DFT (r2SCAN) predicts that trigonal Sc3Cu3SeS5 in No. 157 has a transverse speed of sound in a polycrystal of 3.032 km/s and an elastic Debye temperature of 381.0 K.
BEEF-vdW predicts that the (010) surface of Mg2ScSn3 in Cmmm (14.3 Å film) has a work function of 4.01 eV.
SOGGA11 predicts that Pt(Ni) (12-fold site) in tetragonal ZrNi5Si in No. 123 (1 of 20 replaced) has a substitution energy of -1.04 eV.
hybrid DFT (HSE06) predicts that Y6Pd3In23Sn in P2/m has a density of states within about 0.4 eV of the Fermi level of 0.319 states/eV per atom.
rVV10 predicts that a 2D sheet of rhombohedral CrSb3S8 in No. 166 (N = 2 layers) has a computed band gap of 0.00 eV.
DFT (PBEsol) gives Mg(Sc) (next to 6 Cl) in rhombohedral Sc7BCl12 in No. 148 (1 of 14 replaced) a density of states within about 0.4 eV of the Fermi level of 0.382 states/eV per atom.
PBEsol+DMFT predicts that tetragonal Sc5CoAg4(110) in No. 123 (slab thickness = 4.6 Å) has a largest lasting moment of a d shell in the paramagnet of 0.133 μB, a largest instantaneous moment of a d shell of 1.441 μB and a mass enhancement of the quasiparticles of 1.036.
DFT (PBEsol) predicts that Bi(Sb) (site 3 of 4) in rhombohedral HgGa4Sb4Te in No. 160 (1 of 16 replaced) has a substitution energy of 0.38 eV.